Computed values

r2SCAN meta-GGA run on Sc2CS (P6_3/mmc, hexagonal), (10-12) facet finished: surface energy per unit area = 1.5 J/m²
r2SCAN meta-GGA run on Ti2GaGe3 (Pmma, orthorhombic), (112) facet finished: surface energy per unit area = 1.4 J/m²
r2SCAN meta-GGA run on ordered CsSr0.5Ca0.5I3 (P2_1/c, monoclinic), (010) facet finished: surface energy per unit area = 0.2 J/m²
r2SCAN meta-GGA run on Ti6InGa2 (C2/m), (010) surface finished: surface energy per unit area = 1.7 J/m²
r2SCAN+rVV10 run on LaCuBi2 (P4/nmm, tetragonal), (112) facet finished: surface energy per unit area = 0.9 J/m²
r2SCAN meta-GGA run on ZrSiSb (Pnma, orthorhombic), (102) facet finished: surface energy per unit area = 1.2 J/m²
r2SCAN meta-GGA run on Mg15BeSnSi15As24P8 (P1, triclinic), (1-10) facet (remark: may be polar) finished: surface energy per unit area = 0.8 J/m²
r2SCAN meta-GGA run on Hf2ZrTa2FeOs6Ir3Al5 (P1, triclinic), (111) facet, spin polarization neglected (remark: may be polar) finished: surface energy per unit area = 3.1 J/m²
r2SCAN meta-GGA run on Ga2Ti4N3 (R-3m), (0001) surface finished: surface energy per unit area = 1.4 J/m²
r2SCAN meta-GGA run on LaInPb5 (Cm, monoclinic), (001) facet finished: surface energy per unit area = 0.4 J/m²
r2SCAN meta-GGA run on hexagonal zirconium monophosphide, (20-21) facet finished: surface energy per unit area = 1.6 J/m²
r2SCAN meta-GGA run on CaNiSi2 (Cmcm), (110) surface, no spin finished: surface energy per unit area = 1.1 J/m²
r2SCAN meta-GGA run on HgZn2Si3As6 (Fdd2, orthorhombic), (132) facet finished: surface energy per unit area = 0.7 J/m²
r2SCAN meta-GGA run on Ni2PtGa3 (Cmmm, orthorhombic), (041) facet, spin polarization neglected finished: surface energy per unit area = 1.5 J/m²
r2SCAN+rVV10 run on Sr3TeSe2 (P-3m1, trigonal), (01-12) facet finished: surface energy per unit area = 0.5 J/m²
r2SCAN+rVV10 run on TaNi2Te3 (P2_1/m, monoclinic), (10-1) facet, spin polarization neglected finished: surface energy per unit area = 0.2 J/m²